Computed values

amorphous HfO$_{2}$ with a surface OH density of 6.7 nm⁻², C atom (in C9H21O3Ti; bonded to H, O and 2 C; one of 3 alike) of the adsorbed product of the step O-H* + Ti(OiPr)4 → O-Ti(OiPr)3* + iPrOH, surface concentration Γ = 0.84 nm⁻² by r2SCAN+rVV10 (remark: one small patch, and a learned potential made the glass; the product may have lower forms) => internuclear distance of the carbon-hydrogen bond 1.10 Å, internuclear distance of the carbon-oxygen bond 1.41 Å, r(C-C) 1.52 Å, perpendicular height above the outermost heavy atom of the adsorbate-free substrate 0.9 Å
gaseous GaCl3(C2H4), name: trichloro(ethylene)gallium by G0W0@ωB97X-D3(BJ)//ωB97X-D3(BJ) (remark: not checked against measurements) => ionization energy of occupied level 8, counted from the highest, degenerate levels grouped 17.9 eV, ionization energy of occupied level 9, counted from the highest, degenerate levels grouped 21.1 eV, ionization energy of occupied level 10, counted from the highest, degenerate levels grouped 24.4 eV, ionization energy of occupied level 11, counted from the highest, degenerate levels grouped 25.2 eV, ionization energy of occupied level 12, counted from the highest, degenerate levels grouped 26.3 eV, ionization energy of occupied level 13, counted from the highest, degenerate levels grouped 27.7 eV
Zr-doped MgZnO$_{2}$ (Pmc2₁), 6.25% Zr_Mg, 1.3×10²¹ cm⁻³, ordered-alloy model without spin-orbit coupling, periodic arrangement of neutral dopant atoms, undoped bulk r2SCAN cell dimensions by DFT (r2SCAN) (remark: not checked against measurements) => electron–dopant scattering potential (rms matrix element × cell volume) for states 0.74 Å⁻¹ apart and 1.26 eV from the band edge 44 eV Å³
Al1 N1, silicon-vacancy pair (Si$_\text{Al}$–V$_\text{N}$), charge +1, spin 1/2, about Cs symmetry, nucleus: N with 1 Si at 1.80 Å and 3 Al at 1.91 to 1.94 Å, 1.8 Å from the atom with the most spin by hybrid DFT (HSE06) => ¹⁴N principal hyperfine coupling constant (smallest in magnitude) 16.1 MHz, principal component of A(¹⁴N) with the second-largest magnitude 16.4 MHz, ¹⁴N HFC tensor principal value of greatest magnitude 23.5 MHz, core-polarization contribution to the ¹⁴N isotropic hyperfine coupling constant -1.96 MHz
pristine Rh(111), band of the C-C stretch of CH bonded to two C and Rh (mixed with the skeletal bend at Rh bonded to two C and 9 Rh; the 2nd highest in wavenumber of 3 such; one mode per cell) at the reacting site after the step RuCp2 → Ru(C5H5)* + C5H5*, simulation cell of 1.0 nm² by r2SCAN+rVV10 (remark: the product may have lower forms) => average length of the bonds undergoing the stretching vibration 1.468 Å, bond-parallel Cartesian force constant k$_{∥}$ between the two bonded atoms 21.6 eV/Å², portion of the band attributable to the stated motion 59 %
lone Ga ad-atom on Au(100) by r2SCAN+rVV10 (remark: this method missed its lab check on metal adatoms) => E$_{b}$ of the adatom relative to the free atom (negative = bound) -3.768 eV
beta-ZrF$_{4}$ (100), ligand transfer F* + SiCl4 → Cl* + SiFCl3, which hands Cl to a top Zr atom (originally bonded to 6 F; already with 2 Cl in place of as many F), cell area 1.54 nm² by HSE06-D3(BJ)//r2SCAN+rVV10 (remark: not checked against measurements; other bonds change too) => ΔE$_{rxn}$ (separated reactants → separated products) -0.31 eV
amorphous GaZnO_x (Ga/Zn = 2/1), O atom (neighbours Ga at 1.83 Å (which has 4 O), Ga at 1.87 Å (4 O), Zn at 2.00 Å (4 O)), quenched, defect-free, sample ID 5, 1 eV broadening applied, energy calibrant: measured ZnO peak by LAK with a full core hole on r2SCAN geometries (remark: not checked against measurements; a learned potential made the glass) => maximum cross-section σ$_{max}$ of the 1st of 4 O K-edge absorption peaks 1.15 Mb, oxygen K-edge photoabsorption cross section at peak 2 of 4 1.03 Mb, oxygen K-edge X-ray absorption cross section at peak 3 of 4 0.47 Mb, peak absorption cross section σ$_{peak}$ at the oxygen K edge (4th peak out of 4) 0.35 Mb
rutile GeO2 [P42/mnm], Ru on Ge's site by hybrid DFT (HSE06) (remark: less sure for a partly filled d or f shell; the host's gap may be too narrow) => trap level E$_{t}$ − E$_{v}$ (+1/0) 0.91 eV, trap depth E$_{c}$ − E$_{t}$ (+1/0) 2.87 eV, trap level E$_{t}$ − E$_{v}$ (0/-1) 2.90 eV, trap depth E$_{c}$ − E$_{t}$ (0/-1) 0.87 eV
h-BN [P6$_{3}$/mmc, no. 194], boron-beryllium pair (B$_\text{N}$–Be$_\text{B}$), at the measured lattice, charge 0, spin 1/2, about Cs symmetry, nucleus: B with 2 N at 1.41 to 1.47 Å and 1 B at 1.59 Å, 1.59 Å from the atom with the most spin, mean of 2 alike by hybrid DFT (HSE06) (remark: in a test radical the isotropic part was over 25% off the all-electron value) => boron-11 hyperfine tensor eigenvalue closest to zero -15.8 MHz, intermediate-magnitude principal value of A(¹¹B) -24.9 MHz, ¹¹B principal hyperfine component A$_{zz}$ (largest in magnitude) -27.0 MHz, core polarisation term of the ¹¹B isotropic HFCC -1.93 MHz
the reaction 2 Mo((CH3)3CN)2(N(CH3)2)2(g) + 12 (CH3)3CNH2(g) → Mo2N(s) + 24 CH3CH2CH3(g) + 19/2 N2(g) by rev-vdW-DF2 (remark: this method missed its lab check, putting depositions too far uphill) => E$_{elec}$(products) − E$_{elec}$(reactants) -4.50 eV, free energy of reaction, ΔG$_{r}$, at 200 °C and a partial pressure of 1 bar for each gas -20.42 eV, free energy of reaction, ΔG$_{r}$, at 300 °C and a partial pressure of 1 bar for each gas -23.41 eV, free energy of reaction, ΔG$_{r}$, at 400 °C and a partial pressure of 1 bar for each gas -26.34 eV
single Fe adatom at an A step (with a square microfacet) of Ir(111) by r2SCAN+rVV10 => distance to the nearest Ir atom at the step's foot 2.46 Å, q$_{Bader}$ at the step foot 0.75 e, absolute Hirshfeld spin moment at the foot of the step 3.51 μB
ZnSe (space group F-43m) doped with 6.9×10²⁰ cm⁻³ N occupying 3.12% of the Se sublattice, periodic dopants in charge state q = 0, undoped lattice parameters from r2SCAN, w/o SOC by LAK on r2SCAN geometries (remark: not checked against measurements) => rms hole–impurity matrix element times supercell volume at momentum transfer 0.55 Å⁻¹, 0.19 eV from the band edge 32 eV Å³
excess hydrogen atom in a-Ti$_{47}$N$_{33}$O$_{20}$, energetically most favourable site in one cell, with titanium neighbours 2.00, 2.00, 2.02 and 2.40 Å away, ZPVE omitted by PBEsol on rescaled r2SCAN geometries (remark: not checked against measurements; a learned potential made the glass) => lowest site solution energy per atom referenced to gaseous H$_{2}$ -0.75 eV
amorphous In-Ga oxide (In:Ga = 2:1), In atom (bonded to 6 O at 2.12 to 2.63 Å), defect-free, quenched sample 3 by LAK on r2SCAN geometries (remark: such values missed their lab check, which had only other elements; a learned potential made the glass) => quadrupole coupling constant C_Q of ¹¹⁵In -192 MHz
an O vacancy near the interface of amorphous La2O3 on amorphous HfO2, 5.7 Å into the amorphous La2O3 from interface 1, at a site bonded to 4 La, Fermi level at the VBM of amorphous La2O3, against O2 molecules by DFT (r2SCAN) (remark: one site in one model; a nearby site is lower; a lower state of another sort isn't counted; not converged with the cell's size; not checked against measurements) => E^f (q = +1) 3.06 eV
InGaZnO$_{4}$ (amorphous), Zn atom (neighbours O at 1.90, 1.99 and 2.12 Å; H at 1.76 Å; nearest metal Ga at 2.86 Å; 1.76 Å from the defect) at an O vacancy holding one H (charge 0; as H on metal; the missing O was bonded to 1 Ga and 2 Zn; nearest metals Ga at 1.9 Å, Zn at 1.9 Å, Zn at 2.2 Å, Zn at 3.4 Å and Ga at 3.8 Å) by LAK on r2SCAN geometries (remark: not checked against measurements; a learned potential made the glass; it may ionize in a larger cell; the isotropic part lacks core polarization; this form is never the stable one in HSE06) => isotropic ⁶⁷Zn hyperfine coupling constant 36.5 MHz, smallest-magnitude principal value of the ⁶⁷Zn hyperfine tensor 33.4 MHz, ⁶⁷Zn hyperfine tensor eigenvalue of second-largest magnitude 35.1 MHz, largest-magnitude principal value of the ⁶⁷Zn hyperfine tensor 41.1 MHz
Ga$_{2}$O$_{3}$ (amorphous), Ga atom (neighbours O at 1.86, 1.87, 1.88 and 1.98 Å; H at 1.97 Å; nearest metal Ga at 2.91 Å; 1.97 Å from the defect) at an O vacancy holding one H (charge 0; as H on metal; the missing O was bonded to 3 Ga; nearest metals Ga at 1.5 Å, Ga at 1.7 Å, Ga at 2.7 Å, Ga at 2.8 Å and Ga at 3.4 Å) by LAK on r2SCAN geometries (remark: not checked against measurements; a learned potential made the glass; the isotropic part lacks core polarization; this form is never the stable one in HSE06) => Fermi contact term of the ⁶⁹Ga nucleus 184 MHz, gallium-69 principal hyperfine value of least magnitude 172 MHz, ⁶⁹Ga HFC tensor principal value of intermediate magnitude 175 MHz, principal ⁶⁹Ga hyperfine coupling constant of largest magnitude 206 MHz
pristine Mo(110), band of the bend of CH bonded to two C and two Mo (mixed with the skeletal bend at CH bonded to two C and two Mo; bend of CH bonded to two C and Mo; the 5th highest in wavenumber of 5 such; one mode per cell) at the reacting site after the step C5H5* → C5H4* + H* (earlier: Cp is adsorbed alone), simulation cell of 1.1 nm² by r2SCAN+rVV10 (remark: the product may have lower forms) => portion of the band attributable to the stated motion 40 %
cleavage of WOCl$_{4}$* into WOCl$_{3}$* + Cl* on a tetragonal WSi$_{2}$(112) slab terminated by Si and pre-covered by 3.2 N(CH$_{3}$)$_{2}$ per nm², A = 1.24 nm² by optB88-vdW//rev-vdW-DF2 (remark: the same calculation in rev-vdW-DF2 missed its lab check on clean surfaces' barriers; the layer rearranges into a higher form than its reference, and a lower one may exist; any barrier to entering the layer is left out) => E$_{TS}$ − E(gas-phase reactant) -1.36 eV
CH3 adsorbed on Si-terminated NbSi2(10-12) precovered with 7.8 CH3 per nm², A = 1.53 nm² by optB88-vdW//rev-vdW-DF2 (remark: the same calculation in rev-vdW-DF2 missed its lab check on clean surfaces; the surface itself rearranges; the layer rearranges into a higher form than its reference, and a lower one may exist; may include a further rebuilding of the surface) => adsorption energy ΔE$_{ads}$ (exothermic negative) -1.67 eV, change in adsorption energy relative to the clean surface (positive = weaker binding) 0.81 eV
As1 Ga1, interstitial tungsten atom (W$_\text{i}$), net spin moment: 2 μB for charge +2, 1 μB for charge +1 by HSE06 + one-dimensional multiphonon theory (remark: from an extrapolated curve; such values missed their lab check badly, and real capture can be far faster) => direct multiphonon hole capture cross-section at 300 K, charge state +1 8.3e-18 cm², direct multiphonon hole capture cross-section at 150 K, charge state +1 3.2e-19 cm², direct multiphonon hole capture cross-section at 450 K, charge state +1 3.7e-17 cm², hole capture coefficient C$_{p}$ at 300 K by direct multiphonon capture, initial charge state +1 1.3e-10 cm³/s, E$_{a}$(σ$_{p}$) near 300 K, q = +1 before capture 0.11 eV
InSb (space group F-43m) doped with 4.5×10²⁰ cm⁻³ Sn occupying 3.12% of the Sb sublattice, ordered neutral dopants, undoped-host lattice (r2SCAN+rVV10), site sym. -43m by DFT (r2SCAN) (remark: not checked against measurements) => average bond length around Sn 2.770 Å, Sn off-center displacement 0.00 Å, mean nearest-neighbour distance at the substitution site in the pristine host 2.824 Å
reaction Ti(NH3)CpCl* → Ti(NH3)(Cp)* + Cl* on N/Ti-terminated TiN(100) by harmonic transition-state theory on r2SCAN+rVV10//rev-vdW-DF2 (remark: the same calculation in rev-vdW-DF2 missed its lab check on barriers) => 200 °C forward rate constant, log10(k/s⁻¹) 4.7, 300 °C forward rate constant, log10(k/s⁻¹) 6.4, 400 °C forward rate constant, log10(k/s⁻¹) 7.4
boron substituting for silicon with added hydrogen close to the interface between Si$_{4}$O$_{5}$N$_{2}$ and Si(001), depth in Si = 1.1 Å, relative to interface 1 by HISS (remark: one site in one model; one charge is only metastable; includes a wider rearrangement of the stack; the same calculation in HSE06 missed its lab check) => +2/+1 trap level above the silicon valence band edge 1.84 eV, +1/0 trap level above the silicon valence band edge -2.14 eV
bare Ni(111), ordered monolayer of the amine C4H11N (R-NH2 → RNH2*, R = butyl), 4.81 molecules per nm², 1 per cell by r2SCAN+rVV10 on rev-vdW-DF2 geometries (remark: this kind of calculation missed its lab check; such changes were mostly too negative) => work function change upon coating -3.06 eV
Hf(NH)F2* on Hf/N-terminated HfN(100) by optB88-vdW//rev-vdW-DF2 (remark: the same calculation in rev-vdW-DF2 missed its lab check) => energy of formation from Hf(s), HF(g), NH$_{3}$(g) and H$_{2}$(g) -6.16 eV
Zr [P63/mmc], Pd on Zr's site by PBEsol on r2SCAN geometries (remark: not checked against measurements) => solution energy of Pd relative to bulk Pd -0.65 eV
amorphous InZnO_x (In/Zn = 5/1), O atom (bonded to 2 In and 1 Zn; to 3 In and 1 Zn without the defect; 3.16 Å from the defect) at interstitial H (charge -1; as H on metal; nearest metals In at 1.8 Å, Zn at 1.9 Å, In at 2.8 Å, Zn at 2.9 Å and In at 2.9 Å) by LAK on r2SCAN geometries (remark: such values missed their lab check; a learned potential made the glass; usually not the lowest form at this charge) => ¹⁷O quadrupolar coupling constant C_Q 3.26 MHz
Si diffusion along the W Σ13(510)[001] symmetric tilt GB (bcc) by DFT-PBEsol (remark: the same calculation in r2SCAN missed its lab check) => energy of substitutional Si above the most favourable Si configuration there 0.45 eV, energy difference between the substitutional Si–vacancy pair on W sites and the most stable state of Si there 1.55 eV, relative energy of the Si interstitial or interstitialcy, referenced to the most stable Si state there 0.00 eV
hydroxylated α-Al$_{2}$O$_{3}$(0001) surface with 15.3 bridging OH groups per nm², band of the bend of OH bonded to two Al (mixed with the rock of CH3 bonded to Si; the 3rd highest in wavenumber of 3 such; 3 modes per cell) at the reacting site before the step O-SiMe3* + AlMe3 → O-AlMe2* + SiMe4 (earlier: SiMe3(NMe2) binds at O-H and loses NMe2 as HNMe2), simulation cell of 1.4 nm² by r2SCAN+rVV10 (remark: such values missed their lab check in r2SCAN+rVV10) => intensity-weighted average harmonic wavenumber 833 cm-1
hydroxylated anatase TiO2(001), with 4.7 terminal OH per nm², reaction O-TiCl3* + O → O-TiOCl2* + Cl (ligand's substitution by a radical; following O-H* + TiCl4 → O-TiCl3* + HCl; the grafted Ti is bonded to one O and one OH of the surface), 1.28 nm² cell by r2SCAN+rVV10 (remark: not checked against measurements) => ΔE$_{rxn}$ from the separated reactants to the separated products -0.21 eV